First-principles data

Calculations on H abstraction from HCOOH* to give COOH* and H* on Ru(0001) bearing 1.3 PhEt per nm² (1.59 nm² cell, PhEt: ethylbenzene) with optB88-vdW//rev-vdW-DF2 (remark: the same calculation in rev-vdW-DF2 missed its lab check on clean surfaces' barriers; any barrier to entering the layer is left out) yield a transition-state energy referenced to the vapor-phase reactant of -0.44 eV.
Calculations on the reaction PH3(g) → PH2* + H* (dissociative adsorption; PH2 goes to the Ge atom and H to the Sn atom) at neighbouring atoms of two dimers in one row (bare Ge and bare Sn) on clean Ge(001)-2x1 (2.56 nm² slab cell) with HSE06-D3(BJ)//r2SCAN+rVV10 (remark: not checked against measurements) yield an adsorption energy before reaction, E(adsorbed) − E(separated) of -1.12 eV and a reaction energy ΔE, separated reactants → product of -0.98 eV.
With DFT-PBEsol, we obtain for w-GaN:Yb with Yb at 25% of cation sites (zero pressure, single Ga36Yb12N48 SQS realization, uniform (no nucleation or domain walls) switching through the layered hexagonal structure) (remark: not checked against measurements) a polarization reversal barrier of 277.5 meV per formula unit, a ΔE(reversed − initial), same dopant site occupancy of 6.7 meV per formula unit and a P_s along c (ΔP/2) of 115.9 μC/cm².
Calculations on bromine hopping between interstitial positions in cubic In2O3 (path: the lowest for long-range travel, charge +1) with DFT-HSE06 (remark: a rival form or path lies close; not checked against measurements) yield an activation volume for migration (positive when the barrier increases with pressure) of 0.7 Å³, a strain derivative of the migration barrier for biaxial strain in the (001) plane (tensile positive), minimum over orientations of -82 meV/%, a strain derivative of the migration barrier for biaxial strain in the (001) plane (tensile positive), maximum over orientations of 100 meV/%, a lowest (signed) strain coefficient of the migration energy among orientations, under uniaxial tension along [110] of -57 meV/% and a largest (most positive) strain coefficient of the migration energy among orientations, under uniaxial tension along [110] of 65 meV/%.
With LAK on r2SCAN geometries, we obtain for an O atom (bonded to 3 In and 1 Zn; 3.09 Å from the defect) at an O vacancy holding two H (charge 0; as two H on metals; the missing O was bonded to 1 In, 1 Ga and 1 Zn; nearest metals Ga at 1.8 Å, Zn at 2.2 Å, In at 2.3 Å, Zn at 2.8 Å and Ga at 3.6 Å) in InGaZnO4 (amorphous) (remark: such values missed their lab check; a learned potential made the glass; includes a lasting rearrangement of the glass) a ¹⁷O quadrupole coupling constant (C_Q) of -3.36 MHz.
With vdW-DF2, we obtain for NEt3 adsorbed on bare Co(0001) (coverage 1.19 × 10¹⁴ cm⁻², molecular state) (remark: the same calculation in r2SCAN+rVV10 missed its lab check) an energy of adsorption, negative when adsorption is favorable of -0.58 eV.
With r2SCAN-D4//ωB97X-D3(BJ), we obtain for gaseous NbOF2 (name: difluorooxoniobium) (remark: not checked against measurements) a vertical ionisation energy (VIE) of 9.09 eV, an IP_ad of 8.72 eV, a vertical electron affinity (VEA) of 1.24 eV, an adiabatic electron affinity (AEA) of 1.35 eV and a vertical detachment energy (VDE) of the anion of 1.42 eV.
Calculations on an O atom (bonded to 3 Ga; 3.14 Å from the defect) at interstitial H (charge +1; as a hydroxyl; nearest metals Ga at 2.5 Å, In at 2.7 Å, Ga at 2.8 Å, Zn at 2.8 Å and In at 2.9 Å) in a-In–Ga–Zn–O with cation ratio In:Ga:Zn = 2:2:1 with DFT-r2SCAN (remark: not checked against measurements; a learned potential made the glass; without the cell's charged background, about 0.2 eV higher per unit of positive charge; with the core hole its sign may differ) yield an initial-state chemical shift of the O 1s binding energy from its mean in the defect-free film of 0.96 eV and an initial-state ΔBE(O 1s) vs. the same atom without the defect of 0.41 eV.
With RPBE-D3//r2SCAN+rVV10, we obtain for AsH3 on an amorphous Al2O3 film surface with [OH] = 7.2 nm⁻² (coverage 0.90 × 10¹⁴ cm⁻², molecular state) (remark: not checked against measurements; one small patch, and a learned potential made the glass; the surface is metastable, as it has a lower form) an energy of adsorption, negative when adsorption is favorable of -0.37 eV.
Calculations on diethylzinc (DEZ) adsorbed on a bare Pt(111) slab (coverage 0.94 per nm², reacted: split into ZnC2H5 (on Pt) and C2H5 (on Pt), 1 Zn-C bond opened) with r2SCAN+rVV10 (remark: this method missed its lab check) yield a reactive adsorption energy relative to the gas-phase molecule (negative = exothermic) of -3.33 eV.
Calculations on Ge (Fd-3m) with N on 0.781% of the Ge sites (3.4×10²⁰ cm⁻³) (periodic array of neutral dopants, at the undoped r2SCAN lattice, no spin-orbit coupling, conduction band edge taken at L) with LAK on r2SCAN geometries (remark: not checked against measurements) yield a calculated center of gravity of the in-gap impurity band relative to the valence-band maximum of 0.35 eV, a calculated bottom of the impurity band in the band gap, measured from the valence band maximum of 0.00 eV, a calculated highest energy of the in-gap dopant band relative to the VB edge of 0.51 eV, an occupied fraction of the impurity-derived gap states of 50 %, a percentage nitrogen character of the dopant-induced band in the gap of 11 % and a contribution of the atoms neighboring N to the in-gap impurity band of 29 %.
Calculations on an O vacancy holding one H in amorphous In-Ga oxide (In:Ga = 1:2) with HSE06 (relaxed in HSE06) (remark: a learned potential made the glass; not checked against measurements) yield a site-to-site standard deviation of the H incorporation energy into the vacancy from H2 gas, per H, q = 0 (empty) and q = +1 (filled), E_F at the CBM of 0.36 eV and a site-to-site standard deviation of the H incorporation energy into the vacancy from H2 gas, per H, q = +2 (empty) and q = +1 (filled), E_F at the CBM of 0.63 eV.
Calculations on wurtzite Al0.67Sc0.33N with Ga on 8.33% of the cation sites ((0001) film at -2% biaxial strain, one quasi-random Al28Sc16Ga4N48 cell, uniform polarization reversal through the layered hexagonal structure) with r2SCAN+rVV10 (remark: this method missed its lab check; real films switch at far lower fields) yield an intrinsic coercive field from max. dE/dP along the path, forward switching of 31.4 MV/cm and a backward intrinsic coercive field (maximum-slope estimate from the switching path) of 31.5 MV/cm.
With LC-ωPBE-D3(BJ)/SMD//B3LYP-D4 with no outer waters, we obtain for the aqueous conversion of [Ni(NO3)(H2O)5]⁺ (octahedral, triplet, ligand bound by 1 O) to [Ni(NO3)(H2O)4]⁺ (octahedral, triplet, ligand bound by 2 O) (balanced by liquid water; ligand, in any protonation state: nitrate) (remark: not checked against measurements) a standard free energy change ΔG° at 25 °C of 7.0 kJ mol⁻¹.
With scalar-relativistic PBE0, we obtain for the isolated neutral P–Sn diatomic system (energies in the center-of-mass system, collision at zero impact parameter, lowest state found) (remark: not checked against measurements) a r_min(E = 1000 eV) of 0.560 Å and a r_min(E = 3000 eV) of 0.3791 Å.
With r2SCAN with HSE06 band edges, we obtain for the arsenic interstitial in rutile GeO2 (remark: a lower state may be missing; such peaks were too low in GaN) a luminescence band maximum for radiative capture of a hole by the defect with charge +1 of 1.59 eV.